Simulation summary

## Sr3Rh2Ga9 (space group Immm)
r2SCAN results
4d orbital population per Rh atom (occupied states): 8.5
centroid of the occupied Rh 4d PDOS (E_F = 0): -2.27 eV
4s orbital population per Ga atom (occupied states): 1.2
centroid of the occupied Ga 4s PDOS (E_F = 0): -6.36 eV
4p orbital population per Ga atom (occupied states): 2.3
centroid of the occupied Ga 4p PDOS (E_F = 0): -2.96 eV

## T2-phase Nb₅GeB₂
r2SCAN results
2p orbital population per B atom (occupied states): 2.5
centroid of the occupied B 2p PDOS (E_F = 0): -3.10 eV

## MoFeSn (space group F-43m)
r2SCAN results
4d orbital population per Mo atom (occupied states): 5.3
band center ε_4d − E_VBM of occupied Mo states: -2.21 eV
3d orbital population per Fe atom (occupied states): 7.0
band center ε_3d − E_VBM of occupied Fe states: -1.48 eV
5s orbital population per Sn atom (occupied states): 1.3
band center ε_5s − E_VBM of occupied Sn states: -8.04 eV

## La₂RuZn₃ (space group R3̄m)
r2SCAN results
5d orbital population per La atom (occupied states): 2.7
centroid of the occupied La 5d PDOS (E_F = 0): -2.07 eV
4f orbital population per La atom (occupied states): 0.2
centroid of the occupied La 4f PDOS (E_F = 0): -1.29 eV
4d orbital population per Ru atom (occupied states): 7.6
centroid of the occupied Ru 4d PDOS (E_F = 0): -1.82 eV

## Y₂HfSe₅ (space group Pnma)
r2SCAN results
4d orbital population per Y atom (occupied states): 1.8
5d orbital population per Hf atom (occupied states): 2.6
4p orbital population per Se atom (occupied states): 4.6
band center ε_4p − E_VBM of occupied Se states: -2.61 eV

## V₃Mn₈Ga (space group P3m1)
r2SCAN results
3d orbital population per V atom (occupied states): 3.9
centroid of the occupied V 3d PDOS (E_F = 0): -1.74 eV
3d orbital population per Mn atom (occupied states): 5.8
centroid of the occupied Mn 3d PDOS (E_F = 0): -2.57 eV
4s orbital population per Ga atom (occupied states): 1.3
centroid of the occupied Ga 4s PDOS (E_F = 0): -7.27 eV

## Ni7Sn2SiP2 (space group I4/mmm)
r2SCAN results
3d orbital population per Ni atom (occupied states): 8.9
centroid of the occupied Ni 3d PDOS (E_F = 0): -2.36 eV
5s orbital population per Sn atom (occupied states): 1.6
centroid of the occupied Sn 5s PDOS (E_F = 0): -7.24 eV
5p orbital population per Sn atom (occupied states): 2.6
centroid of the occupied Sn 5p PDOS (E_F = 0): -3.45 eV

## Ba₂CuTaO₆ (space group Fm3̄m)
r2SCAN results
2p orbital population per O atom (occupied states): 5.1
band center ε_2p − E_VBM of occupied O states: -1.93 eV